Computed values

Within DFT (PBE), a (010) film of Cd2SnO4 (about 10 Å thick, with Ge for the outermost Cd) is found to have a calculated Eg^dir of 1.975 eV.
A sheet of Janus SnSSe (space group P3m1) (2 layers) was studied in PBE+D3, where its calculated Eg^dir equals 1.195 eV.